DFT results

| compound | space group | case | theory | remark | substitution energy [eV] |
|---|---|---|---|---|---|
| Nb3Ni | Pm-3n | Fe(Ni) defect, on 1 of 8 sublattice sites | rev-vdW-DF2 | doubtful: it includes the strain energy of another functional's geometry | 0.1 |
| Co4NiCu | P-6 | Mn(Cu) defect, on 1 of 6 sublattice sites | DFT-PBEsol | - | -0.1 |
| YSi3 | I4/mmm | Sn(Si) defect (site 2 of 2), on 1 of 24 sublattice sites | PET-OMat-S (machine-learned potential) | - | 0.6 |
| Pb3Sn2S4Se | C2 | Bi(Pb) defect (site 3 of 3), on 1 of 15 sublattice sites | r2SCAN+SOC | doubtful: it includes the strain energy of another functional's geometry | 0.9 |
| Cu2CdSnS3Se | Cm | Sb(Sn) defect, on 1 of 4 sublattice sites | DFT (r2SCAN) | - | 1.4 |
| TiMnCoSn | F-43m | Fe(Mn) defect, on 1 of 8 sublattice sites | DFT (r2SCAN) | - | -1.8 |
| Ti3Zn3N | Fd-3m | S(N) defect, on 1 of 4 sublattice sites | r2SCAN+D3(BJ) | - | 1.0 |
| As2Se3 | C2/m | C substituting for As (3-fold site), 1 in 12 | rVV10 | doubtful | 3.1 |
| NiAs-type AlAs | - | B(Al) defect, on 1 of 18 sublattice sites | hybrid DFT (HSE06) | doubtful: it includes the strain energy of another functional's geometry | 2.6 |
| Mo | Im-3m | Ti substituting for Mo, 1 in 32 | optB88-vdW | doubtful: it includes the strain energy of another functional's geometry | -1.0 |
| ScZrRuCo | F-43m | Pd(Co) defect, on 1 of 8 sublattice sites | DFT-PBEsol | doubtful: the cells may be in different spin or electronic states, so their differences needn't come from the stated change | -0.7 |
| Ir5Al | Cmmm | Ag(Ir) defect (site 1 of 3), on 1 of 30 sublattice sites | DFT-PBEsol | - | 1.2 |
| HfSnS4 | C2/m | Bi substituting for Sn, 1 in 6 | PET-OMat-S+D3(BJ) (machine-learned potential) | - | 1.0 |
| WAlO4 | Cmmm | Mo(W) defect, on 1 of 4 sublattice sites | DFT (r2SCAN) | doubtful: the cell's symmetry or starting geometry may have kept it from a lower structure | 0.4 |
| CaTi2O4-type MgAl2O4 | - | Zr(Mg) defect, on 1 of 6 sublattice sites | SCAN+rVV10 | doubtful: it includes the strain energy of another functional's geometry | 4.6 |
| Ta7Ni6 | R-3m | W substituting for Ta (15-fold site), 1 in 28 | DFT-PBEsol | - | 0.5 |